First-principles data

Mn2RhSe4 in C2/m, spins up-up-down by hybrid DFT (HSE06) → magnetic moment 0.4 μ_B/atom